Computed values

Calculations on one adsorbed Zn atom on an Mo(211) substrate with transition-state theory on RPBE with r2SCAN+rVV10's prefactor (remark: the same calculation in r2SCAN+rVV10 missed its lab check on barriers) yield a jump rate per path in the next-easiest direction after the easiest at 25 °C of 0.22 s⁻¹, a jump rate per path in the next-easiest direction after the easiest at 100 °C of 110 s⁻¹, a jump rate per path in the next-easiest direction after the easiest at 250 °C of 130000 s⁻¹ and a jump rate per path in the next-easiest direction after the easiest at 400 °C of 6.3e+06 s⁻¹.

Calculations on a 5-atom Nb cluster on hydroxylated monoclinic HfO$_2$($\bar{1}$11), with 2.3 terminal OH and 2.3 bridging OH per nm² (lowest-energy structure found, unreacted with the surface) with rev-vdW-DF2 (remark: the same calculation in r2SCAN+rVV10 missed its lab check; rests on an intact structure that is metastable against reacting with the surface; the program warned about an electronic state) yield a mean adsorption energy per atom relative to free atoms (positive = exothermic) of 5.22 eV.

Calculations on gaseous Rh(Me-amd)2 (name: bis(N,N'-dimethylacetamidinato)rhodium) with binary-encounter-Bethe (BEB) theory on G0W0 levels//ωB97X-D3(BJ) (remark: not checked against measurements) yield a σ$_{ion}$ (total, electron impact, 8 eV) of 0.677 Å², a σ$_{ion}$ (total, electron impact, 10 eV) of 2.56 Å², a σ$_{ion}$ (total, electron impact, 12 eV) of 4.88 Å², a σ$_{ion}$ (total, electron impact, 15 eV) of 9.14 Å², a σ$_{ion}$ (total, electron impact, 20 eV) of 17.9 Å² and a σ$_{ion}$ (total, electron impact, 30 eV) of 30.0 Å².

Calculations on SiGe (space group F-43m) doped with 7.3×10²⁰ cm⁻³ Se occupying 3.12% of the Ge sublattice (long-range-ordered alloy, regularly spaced neutral dopants, constrained to the pristine r2SCAN cell, no SO coupling) with r²SCAN (remark: not checked against measurements; its carriers are neither clearly free nor bound) yield a doping-induced valence band edge shift (aligned at the host cores) of -0.096 eV, a spectral weight retained by the valence band edge of 97 % and a percentage contribution of selenium to the valence band maximum (VBM) of 1.8 %.

Calculations on the aqueous-phase hydrolysis of the In-P linkage by water in the In(OH)$_2$(H$_2$O)-PH$_2$ cluster representing InP (neat H₂O, hydrolytic route, 6 added explicit H₂O) with PBE0-D3(BJ)/SMD//B3LYP-D4 (remark: this method missed its lab check; the change with temperature is unreliable; the metal has fewer neighbors than in many solids, so may react far more easily than its film; the metal may hold too few waters; ωB97M-V's barriers on metals are below measured ones) yield a log10 of the Eyring rate constant per bond (s⁻¹) in pure water at 80 °C of 1.2 and a log10 of the Eyring rate constant per bond (s⁻¹) in pure water at 160 °C of 3.0.

Calculations on Ce substituting for Hf ($\mathrm{Ce_{Hf}}$) in ordered Hf$_{0.5}$Zr$_{0.5}$O$_2$ [P2$_1$] (chemically ordered alloy) with HSE (remark: this charge state isn't settled) yield a nearest-neighbour distance d$_{NN}$ of Ce (neighbour: O), charge +2 of 2.11 Å, a Ce off-site displacement, q = +2 of 0.11 Å, a nearest-neighbour distance d$_{NN}$ of Ce (neighbour: O), charge 0 of 2.11 Å, a Ce off-site displacement, q = 0 of 0.10 Å, a nearest-neighbour distance d$_{NN}$ of Ce (neighbour: O), charge -1 of 2.20 Å and a Ce off-site displacement, q = -1 of 0.12 Å.

With HSE06 band edges on the r2SCAN+rVV10 line-up, we obtain for a wurtzite-phase ZnO(0001) film with top and bottom WSi$_2$(110) electrodes shorted together (film of 8 cation planes, tetragonal WSi$_2$ strained to lattice-match the film, no interface intermixing, single ferroelectric domain) (remark: this method missed its lab check; the electrode is strained by up to 5.8%; carriers spilled into the film in r2SCAN+rVV10, so barriers and fields reflect a pinned band edge, not the interface) an electron barrier Φ$_e$ at the interface with negative bound polarization charge of -0.42 eV, an n-type Schottky barrier with polarisation pointing towards the interface of 0.75 eV, a hole SBH at the interface on the tail side of the polarization vector of 2.97 eV and a Φ$_p$ (P pointing toward the interface) of 1.80 eV.

Calculations on the reaction SiH2Cl2* → SiHCl2* + H* on Si-terminated C54-TiSi2(111) precovered with 3.9 (Cp) per nm² (supercell area of 1.82 nm²) with r2SCAN+rVV10//rev-vdW-DF2 (remark: the same calculation in rev-vdW-DF2 missed its lab check on clean surfaces' barriers; the layer has a lower arrangement that the search missed; the barrier may be too high, as the path starts above the reactants' lowest state; the surface itself rearranges; the layer rearranges into a higher form than its reference, and a lower one may exist; the saddle is mainly another motion than the bond's breaking) yield an intrinsic activation energy of the surface step, from the adsorbed reactant of 1.07 eV and a TS energy vs. gas-phase reactant of 0.71 eV.

With rev-vdW-DF2//r2SCAN+rVV10, we obtain for the etch step (*Ge)(*GeF)2GeF + H2O(g) → (*Ge)(*GeF)GeF(OH) + *GeHF (H2O breaking the Ge-Ge chain bond) on slab of Ge(110) whose top-layer atoms are each capped with one F (cell area 1.36 nm²) (remark: r2SCAN+rVV10 missed its lab check on barriers) an activation energy from the adsorbed state of 1.63 eV, a ΔE$_{TS}$ vs. isolated reactants of 1.08 eV and a backward barrier of 0.64 eV.

With HSE06 + Boltzmann transport with a constant mean free path, we obtain for monoclinic Co$_2$PdTa$_4$Se$_{12}$ [C2/m] (crystal structure from r2SCAN, cell edges b, a, c in order of increasing length) (remark: the same calculation in r2SCAN missed its lab check; without dispersion, so weakly bound layers or chains may lie too far apart; its Fermi surface is small, so slight doping could change this greatly; this method found a gap on its coarse mesh, which may be false; may not be converged; so anisotropic that a polycrystal's value can lie far from the mean; numerically unsure, as it hardly conducts in one direction) an ordinary Hall coefficient R$_0$ in the weak-field limit at 295 K, averaged over directions (negative for electron-like carriers) of -53.7 ×10⁻¹⁰ m³/C.

Calculations on iodine transfer from cyclo[CH(SiI)CHCHCHCH]* to the mixed Mo–Si-terminated tetragonal MoSi$_2$(110) surface, giving cyclo[CH(Si)CHCHCHCH]* + I* with rev-vdW-DF2 (remark: this method missed its lab check; no saddle, as the path falls straight to the products) yield a maximum energy along the proposed reaction path, relative to the adsorbed reactant of 0.32 eV.

Calculations on the reaction GeH3C4H9(g) → GeH2C4H9* + H* (dissociative adsorption; GeH2C4H9 goes to the Si adatom and H to the Si rest atom) at an adatom and the nearest rest atom (bare Si and bare Si) on clean Si(111)-2×2 with adatoms (1.54 nm² cell) with HSE06-D3(BJ)//r2SCAN+rVV10 (remark: r2SCAN+rVV10 missed its lab check on barriers; a barrierless path may exist; a lower path may exist) yield an activation energy from the adsorbed state of 0.83 eV, an energy of the transition state above the separated reactants of 0.13 eV, a reverse activation barrier E$_a$(rev) of 2.56 eV and an overall activation energy, largest rise from any state to a later one of 0.83 eV.

Calculations on a C atom (bonded to 3 C and Hf) of intact adsorbed Hf(MeCp)2Me(OMe) on bare Ru(0001) (coverage 0.63 per nm²) with r2SCAN+rVV10 (remark: partly dissociated, with a bond stretched by over 18%; at best metastable, as a reacted form is lower) yield a lower end of the C–C bond-length range of 1.40 Å, an upper end of the C–C bond-length range of 1.49 Å, a d(C–Hf) of 2.57 Å and a height along the surface normal, measured from the adsorbate-free slab's topmost heavy atom of 3.5 Å.

With r²SCAN, we obtain for an O atom (bonded to 2 In and 1 Zn; to 3 In and 1 Zn without the defect; 3.93 Å from the defect) at interstitial H (charge -1; as a hydroxyl; nearest metals In at 2.4 Å, In at 2.6 Å, Zn at 2.7 Å, Zn at 2.7 Å and In at 2.8 Å) in a-InZnO (In:Zn = 2:1) (remark: such values missed their lab check; a learned potential made the glass; it may ionize in a larger cell; metals trap two of the electrons, and in HSE06 such forms are almost never as stable as charge +1; the sign means little, as η is near 1) a NQCC C_Q for ¹⁷O of 1.15 MHz and a η (EFG) of 0.98.

Calculations on an O atom (bonded to 1 In, 1 Ga and 1 Zn; 3.99 Å from the defect) at interstitial H (charge -1; as H on metal; nearest metals Zn at 1.6 Å, Zn at 1.9 Å, In at 2.0 Å, Zn at 2.2 Å and In at 3.4 Å) in a-InGaZnO (In:Ga:Zn = 5:1:6) with LAK on r2SCAN geometries (remark: such values missed their lab check; a learned potential made the glass; usually not the lowest form at this charge) yield a NQCC C_Q for ¹⁷O of 3.96 MHz.

With RPBE//rev-vdW-DF2, we obtain for the reaction Ir(C2H4)2(Cp)* → Ir(cyclo[CCHCHCHCH])(C2H4)2* + H* on Ir(111) precovered with 3.7 NH per nm² (supercell area of 1.61 nm²) (remark: the layer has a lower arrangement that the search missed; the layer rearranges into a lower form than its reference; the search may have missed a lower arrangement of the layer) an intrinsic activation energy of the surface step, from the adsorbed reactant of 0.88 eV.